Simulation summary

1. alpha-Al₂O₃ (R3̄c), (Ga_Al–La_Al) defect complex, charge -1, spin 1/2, about C1 symmetry, nucleus: O with 3 Al at 1.79 to 1.91 Å and 1 Ga at 2.00 Å, 2.0 Å from the atom with the most spin: PBEsol on HSE06 geometries (remark: this charge is never the stable one) ¹⁷O hyperfine coupling (Axx + Ayy + Azz)/3 -127 MHz, axial component of the ¹⁷O hyperfine tensor, (A∥ − A_iso)/2 -13.8 MHz, ¹⁷O quadrupole coupling constant 1.60 MHz, net spin within the atom's Voronoi cell 0.096 electrons
2. m-HfO₂, (Ba_Hf–Hᵢ) defect complex, charge 0, spin 1/2, about C1 symmetry, nucleus: O with 1 O at 2.04 Å and 4 Hf at 2.12 to 2.77 Å, with the most spin: PBEsol on HSE06 geometries (remark: this charge is never the stable one) ¹⁷O hyperfine coupling (Axx + Ayy + Azz)/3 -61.7 MHz, axial component of the ¹⁷O hyperfine tensor, (A∥ − A_iso)/2 -75.9 MHz, ¹⁷O quadrupole coupling constant -6.25 MHz, net spin within the atom's Voronoi cell 0.474 electrons
3. baddeleyite (ZrO₂), (Si_Zr–V_O) defect complex, charge +1, spin 1/2, on the O site with 3 Zr at a mean 2.09 Å, about C1 symmetry, nucleus: O with 4 Zr at 2.16 to 2.35 Å, 5.96 Å from the atom with the most spin: DD-PBE0 on HSE06 geometries (remark: this charge is never the stable one) ¹⁷O hyperfine coupling (Axx + Ayy + Azz)/3 -18.4 MHz, axial component of the ¹⁷O hyperfine tensor, (A∥ − A_iso)/2 -1.30 MHz, ¹⁷O quadrupole coupling constant -1.16 MHz, net spin within the atom's Voronoi cell 0.013 electrons
4. β-Ga₂O₃, (Fe_Ga–In_Ga) defect complex, charge +1, spin 2, on the Ga site with 6 O at a mean 2.00 Å and the Ga site with 6 O at a mean 2.00 Å, about C1 symmetry, nucleus: O with 3 Ga at 1.86 to 2.07 Å and 1 Fe at 2.10 Å, 2.1 Å from the atom with the most spin: HSE06 (remark: the ground state is unsure) ¹⁷O hyperfine coupling (Axx + Ayy + Azz)/3 -13.1 MHz, axial component of the ¹⁷O hyperfine tensor, (A∥ − A_iso)/2 -4.53 MHz, ¹⁷O quadrupole coupling constant -2.41 MHz, η 0.26, net spin within the atom's Voronoi cell 0.098 electrons, PAW-sphere s spin population of the atom 0.007 electrons
5. HfZrO₄ (Pc), point defect Sr_Hf, polar orthorhombic phase, Hf and Zr in alternate (001) planes, charge -1, spin 1/2, about C1 symmetry, nucleus: O with 1 O at 2.08 Å, 2 Zr at 2.19 to 2.35 Å and 2 Hf at 2.20 to 2.25 Å, 2.08 Å from the atom with the most spin: DD-PBE0 on HSE06 geometries (remark: this charge is never the stable one) ¹⁷O hyperfine coupling (Axx + Ayy + Azz)/3 -70.8 MHz, axial component of the ¹⁷O hyperfine tensor, (A∥ − A_iso)/2 -59.0 MHz, ¹⁷O quadrupole coupling constant -5.49 MHz, net spin within the atom's Voronoi cell 0.358 electrons